Calculated properties

fluorite CaF₂, rhenium on the calcium site; HSE; closest rhenium–fluorine distance, charge state +4 1.91 angstrom; Re off-site displacement, q = +4 0.03 angstrom; closest rhenium–fluorine distance, charge state +3 2.00 angstrom; Re off-site displacement, q = +3 0.01 angstrom; closest rhenium–fluorine distance, charge state +2 2.07 angstrom; Re off-site displacement, q = +2 0.00 angstrom